Computed values

- crystalline borazine (BNH2): LMBJ hole conductivity effective mass (directional harmonic mean) 5.023 m₀
- PbMgS2 [No. 156], at 8 GPa: GLLB-SC hole conductivity effective mass (directional harmonic mean) 0.579 m₀
- Mg6SnO8 [No. 225], +1.5% biaxial strain in the (001) plane: GGA-PBEsol (remark: doubtful) hole conductivity effective mass (directional harmonic mean) 1.520 m₀
- BSe [No. 166], at 2 GPa: TASK hole conductivity effective mass (directional harmonic mean) 0.482 m₀
- CF3I [No. 64], at 0.5 GPa: r2SCAN+D3(BJ) hole conductivity effective mass (directional harmonic mean) 1.679 m₀
- PbCu3InS4 [Ama2]: r²SCAN hole conductivity effective mass (directional harmonic mean) 0.666 m₀, optical transition energy (median) 4.121 eV
- C4H10Se [No. 1], +1% biaxial strain in the (010) plane: LDA hole conductivity effective mass (directional harmonic mean) 3.728 m₀
- vacancy-ordered double perovskite Rb2SeBr6, -2.4% uniaxial strain along [111]: r²SCAN (remark: doubtful) hole conductivity effective mass (directional harmonic mean) 1.095 m₀
- HfTeSe4 [C2/m]: MS2 hole conductivity effective mass (directional harmonic mean) 0.172 m₀
- C7H10NO5P [No. 2], at 2 GPa: r2SCAN+D3(BJ) hole conductivity effective mass (directional harmonic mean) 1.927 m₀
- Na8Ba2Bi3Sb [No. 6]: GGA-PBEsol (remark: doubtful: the gap is so narrow that the bands may be inverted) hole conductivity effective mass (directional harmonic mean) 0.112 m₀
- brookite TiO2, +1.5% uniaxial strain along [100]: GFN1-xTB (tight binding) hole conductivity effective mass (directional harmonic mean) 3.255 m₀, E_strain 0.995 meV/atom, σ (uniaxial, tension positive) 2.174 GPa [observed: unstrained TiO2 (anatase, I41/amd): hole mass = 0.8 m_e (298 K)]
- ZnGa2SnN4 [No. 6]: LAK hole conductivity effective mass (directional harmonic mean) 0.421 m₀
- W2MoSe6 [P-6m2], -1.5% biaxial strain in the (0001) plane: SCAN hole conductivity effective mass (directional harmonic mean) 0.582 m₀
- FeGaI6 [No. 8]: mTASK (remark: doubtful) hole conductivity effective mass (directional harmonic mean) 1.764 m₀
- LaTlSe2 [No. 166]: LDA hole conductivity effective mass (directional harmonic mean) 0.294 m₀